Calculated properties

We ran PBEsol on Y₆Bi₅S in C2/m and found that its DOS within ~0.4 eV of E_F is 0.260 states/eV per atom. We ran N12 on Ag₂SbAsSe₄ in Imma and found that its DOS within ~0.4 eV of E_F is 0.163 states/eV per atom. We ran PBEsol on Ba₃Mn₂FeO₉ in P3m1 (-1.5% biaxial strain parallel to (0001)) and found that its DOS within ~0.4 eV of E_F is 0.390 states/eV per atom, its spin polarization P close to the Fermi level is 34.27 %, its largest single-site spin moment (m_max) is 2.891 μ_B, its E_strained − E_unstrained is 6.097 meV per atom and its direction-averaged in-plane stress σ_ip (positive for tension) is -5.498 GPa. We ran r2SCAN on HfPtMn in I4mm and found that its DOS within ~0.4 eV of E_F is 0.542 states/eV per atom, its G_VRH is 60.86 GPa, its E_Hill is 160.2 GPa, its maximum zone-centre vibrational frequency of the computational cell is 219.6 cm⁻¹, its largest single-site spin moment (m_max) is 3.860 μ_B and its ν_VRH is 0.316. We ran LAK on Al3P2As in C2/c and found that its DOS within ~0.4 eV of E_F is 0.283 states/eV per atom. When Ni₃PtAg₅ in Imm2 (treated as non-magnetic) is calculated with r2SCAN, the DOS within ~0.4 eV of E_F is 0.999 states/eV per atom. We ran r²SCAN-L on Ir₃NiSi₂ in Ibam and found that its DOS within ~0.4 eV of E_F is 0.631 states/eV per atom. We ran vdW-DF-C09 on TiPdGe in Pnma (at 5 gigapascals) and found that its DOS within ~0.4 eV of E_F is 0.450 states/eV per atom. When YMn₂SnSi in I4mm (under uniaxial strain of +1% in the [110] direction) is calculated with PBEsol, the DOS within ~0.4 eV of E_F is 0.569 states/eV per atom, the largest single-site spin moment (m_max) is 2.173 μ_B, the E_strained − E_unstrained is 0.942 meV per atom and the σ (uniaxial, tension positive) is 1.808 GPa. We ran PBEsol on CrPd₉Au₂ in I4/mmm (ordering with I4/mmm symmetry, 56% of pairs unlike) and found that its DOS within ~0.4 eV of E_F is 1.256 states/eV per atom and its spin polarization P close to the Fermi level is 22.45 %. We ran r2SCAN on Au2SnBi in P3m1 (on the lattice of Cu2SnBi) and found that its DOS within ~0.4 eV of E_F is 0.326 states/eV per atom. When Zr₃Ti₃C₂N₄ in Pmm2 (uniaxial [010] strain of +2.4%, laterally clamped) is calculated with r2SCAN, the DOS within ~0.4 eV of E_F is 0.343 states/eV per atom, the E_strained − E_unstrained is 9.694 meV per atom and the σ (uniaxial, tension positive) is 11.25 GPa. When Ge3NbO8 in Cmmm is calculated with HSE06, the DOS within ~0.4 eV of E_F is 0.124 states/eV per atom. We ran TM on ZrAuSn in Pnma and found that its DOS within ~0.4 eV of E_F is 0.444 states/eV per atom. We ran BLYP on Au8AgSi2 in C2/m and found that its DOS within ~0.4 eV of E_F is 0.289 states/eV per atom. We ran HSE06+D3(BJ) on Sr3In2O4Te2 in R-3m (at 1.5 GPa) (remark: doubtful: it relaxed to a cell whose proportions differ from the given one's by over 8%) and found that its DOS within ~0.4 eV of E_F is 0.158 states/eV per atom. We ran PBEsol on FeCoPd₄Mn₁₀ in C2/m (remark: doubtful) and found that its DOS within ~0.4 eV of E_F is 1.274 states/eV per atom, its spin polarization P close to the Fermi level is 13.05 % and its largest single-site spin moment (m_max) is 1.854 μ_B. We ran r²SCAN+rVV10 on Fe₃Pd₂Ni in Imma and found that its DOS within ~0.4 eV of E_F is 0.630 states/eV per atom, its spin polarization P close to the Fermi level is -59.14 % and its largest single-site spin moment (m_max) is 3.214 μ_B. We ran r2SCAN on TaRuW2Mo2 in I4/mmm (on the lattice of TaTiW2Mo2) and found that its DOS within ~0.4 eV of E_F is 0.918 states/eV per atom. We ran r²SCAN+rVV10 on Ge₅Te₆ in R3̄m (+1% biaxial strain parallel to (0001)) and found that its DOS within ~0.4 eV of E_F is 0.462 states/eV per atom, its E_strained − E_unstrained is 1.372 meV per atom and its direction-averaged in-plane stress σ_ip (positive for tension) is 0.734 GPa. When Fe₅Co₅PtNi in Imm2 (+1% biaxial strain parallel to (001)) is calculated with PBEsol, the DOS within ~0.4 eV of E_F is 0.863 states/eV per atom, the spin polarization P close to the Fermi level is -59.48 %, the largest single-site spin moment (m_max) is 2.879 μ_B, the E_strained − E_unstrained is 0.712 meV per atom and the direction-averaged in-plane stress σ_ip (positive for tension) is 1.005 GPa. We ran PBEsol on LaMnAl4 in Pmma and found that its DOS within ~0.4 eV of E_F is 0.557 states/eV per atom, its spin polarization P close to the Fermi level is -48.53 % and its largest single-site spin moment (m_max) is 1.590 μ_B. When PtTi in Pnma is calculated with EV93, the DOS within ~0.4 eV of E_F is 0.857 states/eV per atom. We ran optB88-vdW on Ba5YC6 in C2/m (+1.5% uniaxial strain along [010], other dimensions held) and found that its DOS within ~0.4 eV of E_F is 1.119 states/eV per atom.